First-principles data

Crystal	Symmetry	Case	Theory	Result
Na5SiAs3	P2_1/c	-	AMSET without the carriers' screening of phonons (r²SCAN's bands fitted to HSE06's, with spin-orbit coupling)	mobility of holes at 600 K by AMSET 1 cm²/(V s); peak power factor with holes at 600 K by AMSET 2.7 μW/(cm K²); Seebeck coefficient with 10¹⁹ holes per cm³ at 600 K by AMSET 529 μV/K; peak figure of merit with holes at 600 K for an assumed lattice 0.15; mobility of holes at 600 K by AMSET along the second-best axis 1 cm²/(V s); rate at which polar phonons scatter holes in the pure crystal at 600 K 532.9 per ps
rocksalt MgSe	-	-	AMSET without the carriers' screening of phonons (r²SCAN's bands fitted to HSE06's, with spin-orbit coupling)	mobility of holes at 600 K by AMSET 5 cm²/(V s); peak power factor with holes at 600 K by AMSET 8.6 μW/(cm K²); Seebeck coefficient with 10¹⁹ holes per cm³ at 600 K by AMSET 446 μV/K; peak figure of merit with holes at 600 K for an assumed lattice 0.34; mobility of holes at 600 K by AMSET along the second-best axis 5 cm²/(V s); rate at which polar phonons scatter holes in the pure crystal at 600 K 326.0 per ps
ordered MgGeAs1.5P0.5	C2	temperature: 600, bands: hse06, carriers: holes, doping: 19	AMSET without the carriers' screening of phonons (r²SCAN's bands fitted to HSE06's, without spin-orbit coupling)	mobility of holes at 600 K by AMSET 65 cm²/(V s); mobility of holes at 600 K by AMSET along the second-best axis 56 cm²/(V s); share of polar phonons in the pure crystal's scattering of holes at 600 K 90 %; rate at which polar phonons scatter holes in the pure crystal at 600 K 48.2 per ps; mobility with 10¹⁹ holes per cm³ at 600 K by AMSET 41 cm²/(V s); conductivity with 10¹⁹ holes per cm³ at 600 K by AMSET 65 S/cm
In2MgCu2S5	Cm	-	AMSET without the carriers' screening of phonons (r²SCAN's bands fitted to HSE06's, with spin-orbit coupling)	mobility of holes at 600 K by AMSET 11 cm²/(V s); peak power factor with holes at 600 K by AMSET 5.8 μW/(cm K²); Seebeck coefficient with 10¹⁹ holes per cm³ at 600 K by AMSET 402 μV/K; peak figure of merit with holes at 600 K for an assumed lattice 0.30; mobility of holes at 600 K by AMSET along the second-best axis 5 cm²/(V s); rate at which polar phonons scatter holes in the pure crystal at 600 K 158.4 per ps
AlAgGeSe4	I-4	-	AMSET without the carriers' screening of phonons (r²SCAN's bands fitted to HSE06's, with spin-orbit coupling)	mobility of holes at 600 K by AMSET 4 cm²/(V s); peak power factor with holes at 600 K by AMSET 13.2 μW/(cm K²); Seebeck coefficient with 10¹⁹ holes per cm³ at 600 K by AMSET 577 μV/K; peak figure of merit with holes at 600 K for an assumed lattice 0.63; mobility of holes at 600 K by AMSET along the second-best axis 4 cm²/(V s); rate at which polar phonons scatter holes in the pure crystal at 600 K 236.3 per ps
SnP2Se3S3	R3	-	AMSET without the carriers' screening of phonons (r²SCAN's bands fitted to HSE06's, with spin-orbit coupling)	mobility of holes at 600 K by AMSET 7 cm²/(V s); Seebeck coefficient with 10¹⁹ holes per cm³ at 600 K by AMSET 484 μV/K; mobility of holes at 600 K by AMSET along the second-best axis 10 cm²/(V s); rate at which polar phonons scatter holes in the pure crystal at 600 K 209.6 per ps; share of polar phonons in the pure crystal's scattering of holes at 600 K 86 %; conductivity with 10¹⁹ holes per cm³ at 600 K by AMSET 9 S/cm
pyrite-type CdS2	-	-	AMSET without the carriers' screening of phonons (r²SCAN's bands fitted to HSE06's, with spin-orbit coupling)	mobility of holes at 600 K by AMSET 14 cm²/(V s); peak power factor with holes at 600 K by AMSET 15.2 μW/(cm K²); Seebeck coefficient with 10¹⁹ holes per cm³ at 600 K by AMSET 438 μV/K; peak figure of merit with holes at 600 K for an assumed lattice 0.60; mobility of holes at 600 K by AMSET along the second-best axis 14 cm²/(V s); rate at which polar phonons scatter holes in the pure crystal at 600 K 220.7 per ps
ordered MgTe0.5Se0.5	R3m	-	AMSET without the carriers' screening of phonons (r²SCAN's bands fitted to HSE06's, with spin-orbit coupling)	mobility of holes at 600 K by AMSET 12 cm²/(V s); peak power factor with holes at 600 K by AMSET 4.3 μW/(cm K²); Seebeck coefficient with 10¹⁹ holes per cm³ at 600 K by AMSET 368 μV/K; peak figure of merit with holes at 600 K for an assumed lattice 0.23; mobility of holes at 600 K by AMSET along the second-best axis 17 cm²/(V s); rate at which polar phonons scatter holes in the pure crystal at 600 K 195.3 per ps
Ga2Ru	Fddd	temperature: 600, bands: hse06, carriers: holes, doping: 19	AMSET (r²SCAN's bands fitted to HSE06's, with spin-orbit coupling)	mobility of holes at 600 K by AMSET 222 cm²/(V s); mobility of holes at 600 K by AMSET along the second-best axis 164 cm²/(V s); share of polar phonons in the pure crystal's scattering of holes at 600 K 98 %; rate at which polar phonons scatter holes in the pure crystal at 600 K 38.0 per ps; mobility with 10¹⁹ holes per cm³ at 600 K by AMSET 312 cm²/(V s); conductivity with 10¹⁹ holes per cm³ at 600 K by AMSET 500 S/cm
SrSCl	Immm	-	AMSET without the carriers' screening of phonons (r²SCAN's bands fitted to HSE06's, with spin-orbit coupling)	mobility of holes at 600 K by AMSET 1 cm²/(V s); peak power factor with holes at 600 K by AMSET 1.6 μW/(cm K²); Seebeck coefficient with 10¹⁹ holes per cm³ at 600 K by AMSET 492 μV/K; peak figure of merit with holes at 600 K for an assumed lattice 0.09; mobility of holes at 600 K by AMSET along the second-best axis 1 cm²/(V s); rate at which polar phonons scatter holes in the pure crystal at 600 K 985.6 per ps
Cd2MgSe3	Imm2	-	AMSET without the carriers' screening of phonons (r²SCAN's bands fitted to HSE06's, with spin-orbit coupling)	mobility of holes at 600 K by AMSET 7 cm²/(V s); peak power factor with holes at 600 K by AMSET 8.3 μW/(cm K²); Seebeck coefficient with 10¹⁹ holes per cm³ at 600 K by AMSET 443 μV/K; peak figure of merit with holes at 600 K for an assumed lattice 0.35; mobility of holes at 600 K by AMSET along the second-best axis 6 cm²/(V s); rate at which polar phonons scatter holes in the pure crystal at 600 K 242.2 per ps
ordered ZnSiSb0.5P1.5	C2	-	AMSET without the carriers' screening of phonons (r²SCAN's bands fitted to HSE06's, with spin-orbit coupling)	mobility of holes at 600 K by AMSET 137 cm²/(V s); Seebeck coefficient with 10¹⁹ holes per cm³ at 600 K by AMSET 363 μV/K; mobility of holes at 600 K by AMSET along the second-best axis 131 cm²/(V s); rate at which polar phonons scatter holes in the pure crystal at 600 K 23.3 per ps; share of polar phonons in the pure crystal's scattering of holes at 600 K 88 %; conductivity with 10¹⁹ holes per cm³ at 600 K by AMSET 115 S/cm